Computed values

| Compound | Case | Functional | Calculated band-gap energy [eV] |
|---|---|---|---|
| WSi2 | (110) film, about 9 Å thick | PBEsol | 0.0 |